First-principles data

Q: What does DFT-LDA give for CuMn2InS4 [I-42m] (on the lattice of CuMn2InSe4)?
A: The electron effective mass is 0.20 m_e.